Calculations on the point defect Co_Hf^0 in cubic Co5 Hf1 (F-43m) (24-atom supercell) with HSE yield a density of states within about 0.4 eV of the Fermi energy of 0.373 states/eV per atom.

Calculations on the point defect Cu_Mo in α-molybdenum diboride (P6/mmm) (dopant: Cu, 12.5%) with HSE12 yield a density of states within about 0.4 eV of the Fermi energy of 0.286 states/eV per atom.

Calculations on orthorhombic Mo3 Re1 S6 Se2 (Pmm2) with DFT-LDA yield a density of states within about 0.4 eV of the Fermi energy of 0.295 states/eV per atom.

With GGA-PBEsol, we obtain for the point defect Ir_Cu in khatyrkite (Al2Cu) (dopant: Ir, 12.5%) a density of states within about 0.4 eV of the Fermi energy of 0.354 states/eV per atom.

With MGGAC, we obtain for the point defect Au_Cu (5-fold site) in orthorhombic As4 Cu3 Mg1 Sr2 (C222) (substitution level 1/9) a density of states within about 0.4 eV of the Fermi energy of 0.124 states/eV per atom.

With r²SCAN, we obtain for the point defect Va_V^0 in tetragonal Al1 V2 (I4/mmm) (27-atom supercell) a density of states within about 0.4 eV of the Fermi energy of 0.869 states/eV per atom.

With HSE, we obtain for the point defect Ti_Cr (site 2 of 2) in rhombohedral Cr4 Mg1 S8 (R-3m) (substitution level 1/8) a density of states within about 0.4 eV of the Fermi energy of 0.248 states/eV per atom, a spin polarisation near the Fermi level of 69.07 %, a total magnetic moment per cell of 18.05 μ_B and a largest local magnetic moment (spin contribution) of 2.968 μ_B.

Calculations on the point defect La_Ca^0 in tetragonal Ca1 La1 Zn1 (I4mm) (27-atom supercell) with r²SCAN yield a density of states within about 0.4 eV of the Fermi energy of 0.921 states/eV per atom.

Calculations on the point defect Vac_Zr^0 in rhombohedral F6 Pd1 Zr1 (R-3) (32-atom supercell) with HSE yield a density of states within about 0.4 eV of the Fermi energy of 0.398 states/eV per atom.

Calculations on a neutral La vacancy (next to 9 Te) in La4SbTe7 (P-4m2) (24-atom cell) with r2SCAN+rVV10 (remark: doubtful) yield a density of states within about 0.4 eV of the Fermi energy of 0.355 states/eV per atom.

Calculations on the point defect Au_Pd (13-fold site) in triclinic As2 Pd8 Sn1 (P-1) (substitution level 1/24) with r²SCAN yield a density of states within about 0.4 eV of the Fermi energy of 0.358 states/eV per atom.

Calculations on Sc substituting for La (3-fold site) in LaB2C (R-3m) (1 in 6) with TASK yield a density of states within about 0.4 eV of the Fermi energy of 0.230 states/eV per atom.

With GGA-PBEsol, we obtain for a neutral O interstitial in Sc2HfIr9 (P4/mmm) (24-atom cell) a density of states within about 0.4 eV of the Fermi energy of 0.751 states/eV per atom.

With DFT-LDA, we obtain for the point defect Al_Si in hexagonal ordered Ti5Ge1.5Si1.5 (P-62m) (substitution level 1/6) a density of states within about 0.4 eV of the Fermi energy of 0.745 states/eV per atom.

Calculations on In substituting for Mg (site 1 of 3) in Mg5YAg6 (P2/m) (10% In) with r²SCAN yield a density of states within about 0.4 eV of the Fermi energy of 0.317 states/eV per atom.

Calculations on the point defect N_O (next to 2 Ru) in tetragonal Ba2 O6 Ru1 Ti1 (P4/mmm) (substitution level 1/18) with HSE yield a density of states within about 0.4 eV of the Fermi energy of 0.140 states/eV per atom.